Computed values

SbPbAsO6 (No. 149) | r2SCAN meta-GGA | computed minimum direct band gap: 3.049 eV
Tl6TaNbS4Se4 (Cmm2) | WC (remark: doubtful) | electron effective mass m*: 0.98 m_e
fluorite-type CoSi2 (Fm-3m) | r2SCAN meta-GGA | a-axis length: 5.313 Å; vs observed: a = 5.36 Å (fluorite, 298 K)
3R-ZrCl2, free-standing 2D crystal, 5L | HSE06@PBE (remark: doubtful) | conduction band minimum below the vacuum level: 2.7 eV
MnMgS2 (010) surface (No. 8), 7.3-Å-thick slab | WC (remark: not the ground state) | ionization potential (IP): 5.1 eV
LiBC5 (No. 38), neutral missing C atom (site 3 of 3), periodic cell with 28 atoms | GGA-PBE | mean density of states in a window of roughly ±0.4 eV centred on EF: 0.114 states/eV per atom
MoWS2Te2 (No. 156), Fe-for-W substitution, 1 out of 4 | rev-vdW-DF2 | a-axis length: 3.352 Å | length of lattice vector c: 13.21 Å | ⟨d⟩ from the doped site to its 6 NNs: 2.510 Å | ΔV_atom/V_atom: -0.243 %
Ag (11-20) surface (No. 166), 5.7-Å-thick slab | GGA-PBEsol | surface energy γ: 1.2 J/m2; vs observed: Ag (Fm-3m): mean surface energy 1.14 J/m²